DFT results

monoclinic copper monoxide (space group No. 15), temperature: 300 | Boltzmann equation in r2SCAN+U | mean fractional linewidth ⟨Γ/ω⟩ at room temperature from the r2SCAN+U phonon Boltzmann equation 0.77 % | coherence fraction κ$_{C}$/κ$_{L}$ at room temperature (r2SCAN+U, BTE) 0.37 %
Nd2CuSbO7 (space group Imma), temperature: 300 | Boltzmann equation in r2SCAN+U | mean fractional linewidth ⟨Γ/ω⟩ at room temperature from the r2SCAN+U phonon Boltzmann equation 2.90 % | coherence fraction κ$_{C}$/κ$_{L}$ at room temperature (r2SCAN+U, BTE) 11.00 %
Na$_{5}$NiO$_{4}$ (space group No. 61), temperature: 300 | Boltzmann equation in r2SCAN+U | mean fractional linewidth ⟨Γ/ω⟩ at room temperature from the r2SCAN+U phonon Boltzmann equation 4.80 % | coherence fraction κ$_{C}$/κ$_{L}$ at room temperature (r2SCAN+U, BTE) 43.00 %
Mg$_{4}$O$_{5}$V (space group No. 139), temperature: 300 | Boltzmann equation in r2SCAN+U | mean fractional linewidth ⟨Γ/ω⟩ at room temperature from the r2SCAN+U phonon Boltzmann equation 0.79 % | coherence fraction κ$_{C}$/κ$_{L}$ at room temperature (r2SCAN+U, BTE) 1.55 %